[RPBE//r2SCAN+rVV10] Co(0001) with 1.2 F/nm² on the terrace, etch step *CoF + *F → CoF2(g) (the Co is an adatom, and takes F from the terrace), 0.84 nm² cell (remark: not checked against measurements): activation barrier (from the start of the path) = 0.40 eV
[HSE06 ΔSCF on r2SCAN+rVV10 geometries] hydroxylated monoclinic ZrO2(-111), with 4.5 bridging OH per nm², surface Zr atom (bonded to 6 O, and to N of the adsorbate; 1.2 Å below the adsorbate-free surface's top heavy atom) beside the adsorbed product of the step O-Zr(C5H5)(NMe2)2* → O-Zr(C5H5)(NMeCH2)* + HNMe2 (earlier: ZrCp(NMe2)3 binds at O-H and loses NMe2 as HNMe2), coverage 0.75 per nm² (remark: its lab check passed, but had no case like this; its calibration, in a metal, may not carry over; the product may have lower forms; less sure, as electrons probably drifted into a level that the hole pulls down; less sure for a transition metal in a compound): core-level Zr 3d5/2 binding energy (from the vacuum level of the adsorbate-free surface, calibrated to one measured line) = 186.19 eV
[optB88-vdW//rev-vdW-DF2] the reaction Ru(dmpd)2* → Ru(dmpd)* + dmpd* on Ru(0001) precovered with 5.0 H per nm², 1.59 nm² cell, dmpd: 2,4-dimethylpentadienyl (remark: the same calculation in rev-vdW-DF2 missed its lab check on clean surfaces' barriers; the barrier may be far too high, as the path may not begin at the reactant's lowest pose; the search may have missed a lower arrangement of the layer; the clean surface's value is doubtful; the clean surface was searched harder than the layer; DFT didn't follow the whole path; the saddle is mainly another motion than the bond's breaking; it binds differently on the clean surface): energy of the transition state less that on the clean surface, both relative to the gas = 0.63 eV
[ωB97X-D3(BJ)] gas-phase TS for protolytic formation of SiH2(NH2)2 from SiH2ClNH2 and NH3 with release of HCl, singlet path: Si-Cl distance (breaking bond) = 2.95 Å, Si-Cl Mayer bond order (breaking bond) = 0.25, H-N distance (breaking bond) = 1.08 Å, H-N Mayer bond order (breaking bond) = 0.77, Si-N distance (forming bond) = 1.86 Å, Si-N Mayer bond order (forming bond) = 0.78
[binary-encounter-Bethe (BEB) theory on G0W0 levels//ωB97X-D3(BJ)] gaseous RuF2, name: ruthenium difluoride (remark: not checked against measurements): electron-impact ionization rate coefficient (Maxwellian electrons, kT = 2 eV) = 1.1e-16 m³/s, electron-impact ionization rate coefficient (Maxwellian electrons, kT = 3 eV) = 1.1e-15 m³/s, electron-impact ionization rate coefficient (Maxwellian electrons, kT = 5 eV) = 7.9e-15 m³/s, electron-impact ionization rate coefficient (Maxwellian electrons, kT = 10 eV) = 4.5e-14 m³/s
[PBEsol ΔSCF on r2SCAN+rVV10 geometries] bare (10-10)-oriented β-Si3N4 surface, surface Si atom (bonded to 3 N, and to C of the adsorbate; 0.5 Å above the adsorbate-free surface's top heavy atom; one of 2 alike) beside reacted AlMe3 (split into CH3Al (on N) and 2 × CH3 (on Si)), coverage 0.76 per nm² (remark: its lab check passed, but had no case like this; other products may be lower): core-level Si 2p3/2 binding energy (from the vacuum level of the adsorbate-free surface, calibrated to one measured line) = 107.43 eV, core-level Si 2p3/2 binding-energy shift (relative to the substrate's own line) = 0.16 eV
[optB88-vdW//rev-vdW-DF2] the reaction Rh(acac)(CO)2(g) + 19/6 O3(g) → Rh(s) + 3 CO2(g) + 4 CO(g) + 7/2 H2O(g), acac: acetylacetonate (remark: this method missed its lab check, putting depositions too far uphill): electronic reaction energy = -20.18 eV, reaction free energy with each gas at 1 bar (200 °C) = -24.71 eV, reaction free energy with each gas at 1 bar (300 °C) = -25.62 eV, reaction free energy with each gas at 1 bar (400 °C) = -26.52 eV
[ωB97X-D3(BJ)] transition state for the gas-phase ligand-exchange reaction SnH2(CH3)2 + BH3 → SnH3(CH3) + BH2CH3, singlet path: magnitude of the imaginary frequency = 294 cm-1, Sn-B distance (additional bond between the two reactants) = 2.66 Å, Sn-B Mayer bond order (additional bond between the two reactants) = 0.18, total Hirshfeld charge on the first reactant's atoms = 0.24 e
[r2SCAN on HSE06 geometries] A-lanthanum(III) oxide, Sn_La, charge -2, spin 1/2, about C1 symmetry, nucleus: Sn with 3 O at 2.27 to 2.31 Å, part of the defect and with the most spin (remark: this charge is never the stable one): net spin on the atom (in its Voronoi cell) = 0.397 electrons
[PBEsol ΔSCF on r2SCAN+rVV10 geometries] hydroxylated monoclinic HfO2(-111) surface (2.3 terminal OH/nm², 2.3 bridging OH/nm²), surface Hf atom (bonded to 7 O; 1.8 Å below the adsorbate-free surface's top heavy atom) beside intact adsorbed NbCl5, coverage 0.76 per nm² (remark: its lab check passed, but had no case like this; its calibration, in a metal, may not carry over; a bond of the surface opens; less sure for a transition metal in a compound): core-level Hf 4f7/2 binding energy (from the vacuum level of the adsorbate-free surface, calibrated to one measured line) = 21.12 eV
[DD-r2SCAN] wurtzite gallium(III) nitride (P63mc), nearest-neighbor Ca_Ga–P_N pair, net spin 0 μB at charge +3 and 1 μB at charge +2, in a metastable form at charge +2 (remark: it has rearranged away from the named sites; one charge is never the lowest (negative U); the same atoms are lower as another defect): transition level above valence band (+3/+2) = 0.88 eV, transition level below conduction band (+3/+2) = 2.81 eV
[RPBE ΔSCF on r2SCAN+rVV10 geometries] bare W(110), C atom (in CH3; bonded to 3 H, and to 3 W of the surface; one of 2 alike) of the adsorbed product of the step AlMe2* → AlMe* + Me* (earlier: AlMe3 monomer dissociates at its bond to Me), coverage 0.88 per nm² (remark: not checked against measurements; the product may have lower forms): core-level C 1s binding-energy shift (relative to C bonded to 3 H and Al in gaseous AlMe3, after adding the adsorbate-free surface's work function) = -0.25 eV